Within r2SCAN+rVV10, a Cl atom (bonded to Zr; accepting an H bond from O; one of 4 alike) of intact adsorbed ZrCl4 on hydroxylated MgO(111) surface with 13.1 bridging OH groups per nm² (coverage = 1.09/nm2) is found to have an interatomic distance between bonded Cl and Zr atoms of 2.53 Å, a H···A contact length of the accepted hydrogen bond (D = O) of 2.06 Å and a height above the topmost non-hydrogen atom of the adsorbate-free surface of 2.9 Å.